1. Nb3Ni4 [I4/mmm], -1.5% biaxial strain in the (110) plane: r2SCAN meta-GGA volume 13.5 Å3/atom